At the DFT-r2SCAN level, a Zn atom (bonded to 4 O; 3.86 Å from the defect) at an O vacancy (charge 0; the missing O was bonded to 4 Zn; nearest metals Zn at 1.7 Å, Zn at 1.8 Å, Zn at 2.0 Å, Zn at 2.1 Å and Zn at 2.8 Å) in amorphous In-Ga-Zn oxide (In:Ga:Zn = 1:1:4) (remark: not checked against measurements; a learned potential made the glass; with the core hole its sign may differ) shows an initial-state zinc 1s core-electron binding energy minus its mean value in the film without defects of 0.29 eV and an initial-state zinc 1s core-electron binding energy minus that of the same atom without the defect of 0.01 eV.
At the r²SCAN+rVV10 level, wurtzite AlN with Mg on 12.5% of the cation sites and compensating vacancies on 4.17% of the N sites (stress-free, one quasi-random Al42Mg6N46 cell) shows an average Born effective charge of Al perpendicular to the c axis of 2.50 e, a mean Z*_33 of Al (3 ∥ c) of 2.63 e, an average Born effective charge of Mg perpendicular to the c axis of 1.81 e, a mean Z*_33 of Mg (3 ∥ c) of 1.96 e, an average Born effective charge of N perpendicular to the c axis of -2.51 e and a mean Z*_33 of N (3 ∥ c) of -2.66 e.
At the B3LYP-D4/C-PCM level, the third transition state in the aqueous cleavage of the Ge-S bond of Ge(OH)3-SGeH3 (a cluster model of sulfur-passivated germanium) by H2O2 (keeping its O-O bond) (3 further explicit waters, etchant at 1 mol/L, associative path; at this point: Ge-S breaks) shows a Ge–S_LG distance (LG: leaving group) of 2.872 Å and an absolute value of the imaginary frequency of 79 cm⁻¹.
At the DFT (LDA) level, the 8-formula-unit perovskite CaTiO3 cell containing 1 Ti in place of Ca and 1 vacant Ca site (lowest arrangement found, stress-free, space group Pmm2, pseudocubic axes a ≤ b ≤ c, single domain at 0 K and fixed strain) (remark: the same calculation in r2SCAN+rVV10 missed its lab check; a very soft mode makes the permittivity uncertain along one axis; the cell is polar, so this may be a frozen ferroelectric's response; r2SCAN+rVV10 overestimates undoped CaTiO3's permittivity) shows an average static dielectric constant of 93.9, an ε_s along a of 167, a total (electronic + ionic) dielectric constant along b of 83.4 and a static permittivity ε_c of 31.6.
According to HSE06-D3//r²SCAN+rVV10, InCl3 on mono-Cl-terminated Si(100)-(2×1), both dimer atoms carrying one Cl each (non-dissociative adsorption, θ = 0.85 nm⁻²) (remark: not checked against measurements; counts from the monomer, though the vapour can be largely dimers) has an E_ad (negative values indicate attraction to the surface) of -0.59 eV.
According to rev-vdW-DF2, cyclo[C(C(CH2)2)CH(O)CHC(CH)CHCH]* → cyclo[C(C(CH2)2)CH(O)CHC(C)CHCH]* + H* on Ru(0001) (remark: not checked against measurements) has a reaction energy E_rxn, non-interacting separate adsorbates of -0.26 eV.
According to TASK on r²SCAN+rVV10 geometries, 2H-MoS2 (P63/mmc) with As on 2.08% of the S sites (7.7×10²⁰ cm⁻³) (bulk layered crystal, periodic array of neutral dopants, at the undoped r2SCAN+rVV10 lattice, no spin-orbit coupling) (remark: the same calculation in HSE06 missed its lab check) has an optical effective mass m*_opt of the dopant-free host with as many holes and a uniform neutralizing background of 0.824 m₀ and an unscreened intraband plasma energy ħω_p of the undoped host cell charged with an equal number of holes in jellium of 1.13 eV.
According to transition-state theory on ωB97M-V//r²SCAN+rVV10, the reaction HfCp(NMe2)3 → Hf(C5H5)(NMe2)2* + NMe2* (opening one of the surface's Si-N bonds; HfCp(NMe2)3 = (cyclopentadienyl)tris(dimethylamido)hafnium) on amorphous Si3N4 with 4.3 F and 4.3 NH per nm² (1.16 nm² cell, gas at 10 Pa) (remark: r2SCAN+rVV10 missed its lab check on sticking probabilities; a higher saddle may lie on the way; crowded by its periodic images; its edge-sharing tetrahedra may be unusually reactive; one patch of a glass that a learned potential made; the adsorbed molecule has a nearly broken bond; the saddle covers only part of the step; the slab has a lower form; with estimated vibrations) has a log10 of the surface reaction rate constant relative to the adsorbed state, k in s⁻¹, T = 250 °C of 9.1.
At the r²SCAN+rVV10 level, antipolar orthorhombic Pbca Hf0.5Zr0.5O2 with a gadolinium cation fraction of 6.25% and a compensating oxygen-vacancy concentration of 1.56% of O sites (coherent with the (001) plane of the polar phase at +1% biaxial strain, in its own most stable orientation, one SQS supercell (Hf15Zr15Gd2O63)) shows an effective CN of O of 3.4 and a mean O bond length of 2.148 Å.
At the rev-vdW-DF2//r²SCAN+rVV10 level, OH adsorbed on bare wurtzite ZnO(10-10) (coverage 0.75 per nm², intact) (remark: not checked against measurements; a self-trapped state could be lower; the gap nearly closes, so it's sensitive to the cell and method) shows an E_ad (negative values indicate attraction to the surface) of -2.10 eV.
According to ωB97M-V//ωB97X-D3(BJ), the loss of CO from IrBr(CO) to give IrBr in the gas phase (remark: not checked against measurements) has a bond dissociation energy at 0 K of 2.33 eV.
According to DFT-r2SCAN, the (010) 180° domain wall in orthorhombic Pca21 HfO2 (under -1% biaxial strain in the plane perpendicular to the polar axis, tetragonal pattern retained, polar layers displaced by ½ unit cell) (remark: not checked against measurements) has a σ_DW of 409.1 mJ/m², a coherent domain-wall motion barrier per step, with O kept in its cation tetrahedron of 97.5 mJ/m² and a ΔP across the wall (O staying in its cation tetrahedron) of 110.9 μC/cm2.
At the optB88-vdW//rev-vdW-DF2 level, CHCHCHCC(ads) → CHCHCC(ads) + CH(ads) on Al3Ta(110) with Al termination (remark: the same calculation in rev-vdW-DF2 missed its lab check) shows an energy barrier for the surface reaction from the adsorbed initial state of 1.75 eV.
According to LAK + defect scattering theory, a C interstitial defect in ZrSi in Cmcm, No. 63 (remark: not checked against measurements) has a direction-averaged residual resistivity per atomic percent in the dilute limit of 48.1 μΩ cm per at.%.
According to DFT-r2SCAN, the C54 TiSi2(001) / 7 atomic planes of Ta-terminated rock-salt TaN(111) / C54 TiSi2(001) junction (bottom layer first, surface-cell ratio 3:7:3, strain ≤ 0.4%, close-packed rows twisted 18° at the lower interface and 18° at the upper, axes ordered a < b < c) (remark: an idealized interface; a lower structure may exist) has an interface distance d_int between TaN and the top TiSi2 of 2.26 Å, a shortest N-Si distance across the top TaN/TiSi2 interface of 3.44 Å, a shortest N-Ti distance across the top TaN/TiSi2 interface of 3.78 Å, a shortest Ta-Si distance across the top TaN/TiSi2 interface of 2.45 Å and a shortest Ta-Ti distance across the top TaN/TiSi2 interface of 2.68 Å.
At the DFT-r2SCAN level, a Ga atom (bonded to 4 O; 3.58 Å from the defect) at interstitial H (charge -1; as H on metal; nearest metals Zn at 1.7 Å, Zn at 1.7 Å, Zn at 2.9 Å, Ga at 3.0 Å and Zn at 3.3 Å) in amorphous In-Ga-Zn oxide (In:Ga:Zn = 1:3:6) (remark: such values missed their lab check; a learned potential made the glass; usually not the lowest form at this charge; includes a lasting rearrangement of the glass) shows a ⁷¹Ga quadrupole coupling constant (C_Q) of 21.8 MHz and an electric field gradient asymmetry parameter of 0.52.